DFT results

DFT-PBEsol gives CsICl2 (space group R-3m) a highest zone-centre vibration of the computed cell of 264.4 cm⁻¹. DFT-PBEsol predicts that tantalum tungsten molybdenum phosphide (TaWMo2P4) (space group Fmm2) has a volume of 14.5 Å³ per atom. rev-vdW-DF2+U+SOC gives ErHBr2 (space group P63/mmc) a magnetic moment of 0.71 μB per atom. r²SCAN+D4 predicts that rubidium silver cadmium telluride (RbAgCdTe2) (space group I-4m2) has an electron effective mass of 0.17 electron masses. hybrid DFT (HSE06) gives ordered TiGe0.5Si1.5 (space group Pmm2) a density of states within about 0.2 eV of the Fermi level of 0.336 states/eV per atom. DFT (r2SCAN) gives ordered Sn0.5Ge0.5O2 (space group I-4m2) (-1% (001) biaxial strain) a lowest optical phonon at the zone centre (negative if imaginary) of 163.3 cm⁻¹, a mean lattice thermal conductivity at 300 K of 14.37 W/(m K), a lattice thermal conductivity across the c axis at 300 K of 15.58 W/(m K), a lattice thermal conductivity along the c axis at 300 K of 11.95 W/(m K) and a mean lattice thermal conductivity at 300 K with a single isotope of each element of 14.59 W/(m K). TM predicts that intermetallic Ba2Cu3Al (space group Cm) has a density of states within about 0.2 eV of the Fermi level of 0.696 states/eV per atom. r²SCAN+rVV10 predicts that L12 PdCu3 has a formation energy of -0.10 eV per atom. hybrid DFT (HSE06) predicts that intermetallic ScRh2Ni (space group P4/mmm) (remark: without LO-TO splitting) has a highest zone-center phonon of 260 cm⁻¹. hybrid DFT (HSE06) gives NiTe2 (space group Pnnm) a density of states within about 0.2 eV of the Fermi level of 0.412 states/eV per atom. PET-OMat-S (machine-learned potential) gives D03 Cu3Al (-1% (111) biaxial strain) (remark: without LO-TO splitting) a highest zone-center phonon of 300 cm⁻¹. DFT (LDA) gives cesium indium bromide (CsInBr2) (space group C2/c) (remark: doubtful: it relaxed to a cell whose proportions differ from the given one's by over 8%) a hole mass (harmonic mean over directions) of 0.525 m_e.